Computed values

Q: What does PET-OMat-S (machine-learned potential) give for ordered Mo₀.₅W₀.₅Cl₃Br (space group #44) (remark: doubtful: it includes the strain energy of another functional's geometry)?
A: The energy relative to the composition-weighted average of WCl₃Br and MoCl₃Br in their Immm forms is -5.362 meV atom⁻¹.